Simulation summary

crystal  space group  case  method  result
ordered AgIn0.5Ga0.5S2  I-4, No. 82  vacancy on the In sublattice  HSE06  transition level above valence band (-1/-3) 1.44 eV; transition level below conduction band (-1/-3) 0.39 eV
Fe4Sc3P4  Immm, No. 71  -  r²SCAN + SOC  magnetic anisotropy constant 0.13 MJ/m³; magnetic anisotropy energy 0.031 meV per magnetic atom